Computed values

formula, space group, case, method, remark, result
pristine CoSi2(111) terminated by a complete Si–Co–Si triple layer, -, "F atom (bonded to Si of the surface) of reacted hexafluorobutadiene (split into C4F5 (on Co and Si) and F (on Si)), at a coverage of 0.91/nm²", RPBE ΔSCF on r²SCAN+rVV10 geometries, not checked against measurements; other products may be lower, "ΔE_B(F 1s) + Φ(adsorbate-free surface), relative to gaseous C4F6 F bonded to C at 1.35 Å -3.96 eV"
clean (110) surface of GaAs, -, "N atom (bonded to 2 C and Si, and to Ga of the surface) of intact adsorbed SiMe2(NMe2)2, at a coverage of 0.74/nm²", PBEsol ΔSCF on r²SCAN+rVV10 geometries, not checked against measurements, ΔBE(N 1s) relative to N bonded to 2 C and 1 Si in Me2Si(NMe2)2(g) 0.61 eV
In3AlAs4, P-43m, "Li on In's site, an ordered alloy", HSE06, -, distance between Li and its nearest neighbor As in the 0 charge state 2.47 Å; Li dopant offset from the lattice site at q = 0 0.14 Å; distance between Li and its nearest neighbor As in the -1 charge state 2.48 Å; Li dopant offset from the lattice site at q = -1 0.01 Å
a single Mn adatom at a close-packed step of Ag(100), -, -, transition-state theory on r²SCAN+rVV10, "this method missed its lab check on barriers; the prefactor is assumed, and may be tenfold off", exchange rate per path for step descent at 25 °C 1.7e+06 s⁻¹; exchange rate per path for step descent at 100 °C 3.2e+07 s⁻¹; exchange rate per path for step descent at 250 °C 8.9e+08 s⁻¹; exchange rate per path for step descent at 400 °C 5.6e+09 s⁻¹